Crystal	Symmetry	Theory	Result
K2Cu(C2O4)2·4H2O	P21/c	r2SCAN+rVV10	nearest neighbours (H–O) 0.97 Å; nearest neighbours (C–O) 1.23 Å; nearest neighbours (Cu–O) 1.93 Å; nearest neighbours (K–O) 2.72 Å
Co$_{5}$Sc$_{12}$Sn	Immm	r²SCAN	nearest neighbours (Co–Co) 2.15 Å; nearest neighbours (Sc–Co) 2.49 Å; nearest neighbours (Sc–Sn) 3.12 Å
As$_{3}$CTe$_{4}$Y$_{8}$	R-3m	r2SCAN+rVV10	nearest neighbours (Y–C) 2.62 Å; nearest neighbours (Y–As) 2.82 Å; nearest neighbours (Y–Te) 3.08 Å
BiMoO$_{4}$	Pnc2	r2SCAN+U	nearest neighbours (Mo–O) 1.84 Å; nearest neighbours (Bi–O) 2.31 Å